| crystal | symmetry | method | result |
|---|---|---|---|
| MgRuPdIn | F-43m | optB88-vdW | mean atomic volume 16.6 Å³/atom |
| K2NaLuF6 | I4/m | DFT (PBEsol) | formation enthalpy -3.30 eV atom⁻¹ |